At the SCAN level, a neutral Ti-on-Ru antisite (next to 8 Ti) in Ti2Ru3IrAl2 (P4/mmm) (32-atom cell, from the pure elements) (remark: doubtful: it includes the strain energy of another functional's geometry) shows a defect formation energy of 2.08 eV.

At the PBEsol level, Pt on the Sc site in hexagonal delafossite ScCuO2 (site fraction 1/8) shows a net spin moment of the cell of 1 μB and a largest spin moment on one atom of 0.458 μB.